{"formula": "Au₃Cu(112̄0) surface", "sg": "R3̄m", "case": "8.5 Å thick layer", "xc": "GGA-PBEsol", "work function [eV]": 5.01}
{"formula": "SrCa₂Zn₂(100) surface", "sg": "I4/mmm", "case": "4.9 Å thick layer", "xc": "GGA-PBEsol", "work function [eV]": 2.35}
{"formula": "BaCa₆(112̄0) surface", "sg": "R3̄", "case": "8.2 Å thick layer", "xc": "AM05", "work function [eV]": 1.45}
{"formula": "BaAg₃Sn(100) surface", "sg": "I4mm", "case": "5.0 Å thick layer", "xc": "mTASK", "work function [eV]": 2.57}
{"formula": "Pt₅Al(100) surface", "sg": "C2/m", "case": "11.5 Å thick layer", "xc": "HISS", "work function [eV]": 5.46}
{"formula": "AgCu₃(110) surface", "sg": "Imma", "case": "7.9 Å thick layer", "xc": "HSE", "work function [eV]": 4.22}
{"formula": "La₆Ag₅Al", "case": "thin film exposing the (010) face, ~8 Å thick ({110} of the parent cubic lattice), outermost Ag replaced by Zn", "xc": "PBEsol+D3(BJ)", "work function [eV]": 3.10}
{"formula": "NaCl-type NpSe(110) surface", "case": "6.0 Å thick layer", "xc": "r²SCAN", "work function [eV]": 2.89}
{"formula": "Rh3Pt", "sg": "I4/mmm", "case": "(100) surface, 5.7 Å film", "xc": "GGA-PBEsol", "work function [eV]": 5.24}
{"formula": "BaCo2N2", "case": "(101) film, about 8 Å thick (on the ordered crystal's own axes), with Cu for the outermost Co", "xc": "GGA-PBEsol", "work function [eV]": 3.12}
{"formula": "Sc₆WSb₂(101̄0) surface", "sg": "P6̄2m", "case": "13.1 Å thick layer", "xc": "r²SCAN+SOC", "work function [eV]": 3.06}
{"formula": "Ba₃Zn₄Ge₂(010) surface", "sg": "C2/m", "case": "6.6 Å thick layer", "xc": "r²SCAN", "work function [eV]": 2.94}